DFT results

r2SCAN-D4//ωB97X-D3(BJ) predicts that gaseous Ru(NH2)3⁺ (singlet, cation of: triamidoruthenium) (remark: a ground state's spin is unsure) has an electronic energy of the triplet state with respect to the singlet state of -0.05 eV.

PBE0-D3(BJ)//ωB97X-D3(BJ) gives gaseous RuOF4 (name: tetrafluorooxoruthenium) an electronic energy of the triplet state with respect to the singlet state of 0.26 eV.

ωB97M-V//ωB97X-D3(BJ) predicts that gaseous ZrF2Cl⁻ (singlet, anion of: chlorodifluorozirconium) has an electronic energy of the triplet state with respect to the singlet state of 0.42 eV.

B2GP-PLYP-D3(BJ)//ωB97X-D3(BJ) predicts that gaseous Cu(OAc)2⁺ (singlet, cation of: bis(acetato)copper) has an electronic energy of the triplet state with respect to the singlet state of 1.34 eV.

r2SCAN-D4//ωB97X-D3(BJ) gives gaseous Rh(hfac)(C2H4) (name: (ethylene)(hexafluoroacetylacetonato)rhodium) an electronic energy of the triplet state with respect to the singlet state of 0.34 eV.

r2SCAN-D4//ωB97X-D3(BJ) gives gaseous RuI(CO)2⁺ (singlet, cation of: dicarbonyliodoruthenium) an electronic energy of the triplet state with respect to the singlet state of 0.41 eV.

B2GP-PLYP-D3(BJ)//ωB97X-D3(BJ) predicts that gaseous YMe2⁻ (singlet, anion of: dimethylyttrium) has an electronic energy of the triplet state with respect to the singlet state of 0.61 eV.

PBE0-D3(BJ)//ωB97X-D3(BJ) predicts that gaseous Ni(PH3) (name: (phosphine)nickel) has an electronic energy of the triplet state with respect to the singlet state of 0.12 eV.

B2GP-PLYP-D3(BJ)//ωB97X-D3(BJ) predicts that gaseous Mo(NtBu)2Cl⁻ (singlet, anion of: bis(tert-butylimido)chloromolybdenum) has an electronic energy of the triplet state with respect to the singlet state of 0.42 eV.

r2SCAN-D4//ωB97X-D3(BJ) predicts that gaseous HfBr(NMe2) (name: bromo(dimethylamido)hafnium) (remark: the spin-orbit correction may lower a closed shell slightly too much) has an electronic energy of the triplet state with respect to the singlet state of 0.27 eV.

B2GP-PLYP-D3(BJ)//ωB97X-D3(BJ) predicts that gaseous Rh(OMe)3 (name: trimethoxorhodium) has an electronic energy of the triplet state with respect to the singlet state of 0.50 eV.

PBE0-D3(BJ)//ωB97X-D3(BJ) gives gaseous Ta(O)H2⁺ (singlet, cation of: dihydridooxotantalum) an electronic energy of the triplet state with respect to the singlet state of 0.19 eV.

PBE0-D3(BJ)//ωB97X-D3(BJ) predicts that gaseous IrO2F2⁺ (singlet, cation of: difluorodioxoiridium) has an electronic energy of the triplet state with respect to the singlet state of 0.32 eV.

B2GP-PLYP-D3(BJ)//ωB97X-D3(BJ) gives gaseous PdF3⁺ (singlet, cation of: palladium trifluoride) (remark: a ground state's spin is unsure) an electronic energy of the triplet state with respect to the singlet state of 0.34 eV.

B2GP-PLYP-D3(BJ)//ωB97X-D3(BJ) predicts that gaseous IrF3(OH)⁺ (singlet, cation of: trifluoro(hydroxo)iridium) (remark: a ground state's spin is unsure) has an electronic energy of the triplet state with respect to the singlet state of 0.48 eV and a quintet-state electronic energy relative to the singlet state of 0.70 eV.

r2SCAN-D4//ωB97X-D3(BJ) predicts that gaseous HfCl2Br⁻ (singlet, anion of: bromodichlorohafnium) has an electronic energy of the triplet state with respect to the singlet state of 0.21 eV.